First-principles data

At the r²SCAN+rVV10 level, Pm-3m LaCd(110) on Pm-3m Po(100) shows a work of separation of 1.97 J/m2, a shortest interatomic distance across the interface of 2.83 Å and a ΔΦ (LaCd relative to Po) of -1.32 eV.

According to r²SCAN+rVV10, orthorhombic Sb2S3(101) on a tetragonal Ga2Te5(101) substrate has a work of separation of 0.26 J/m2, a shortest interatomic distance across the interface of 2.35 Å and an interface dipole potential step ΔV of -0.14 eV.